V5Te8 (#12) | r²SCAN+rVV10 | mean Bader basin volume V_Bader of V 11.8 Å³ | mean Bader basin volume V_Bader of Te 32.9 Å³
Y2PtCu3Ge4 (P-4m2) | DFT-r2SCAN | mean Bader basin volume V_Bader of Y 15.7 Å³ | mean Bader basin volume V_Bader of Pt 22.5 Å³ | mean Bader basin volume V_Bader of Cu 14.6 Å³ | mean Bader basin volume V_Bader of Ge 18.5 Å³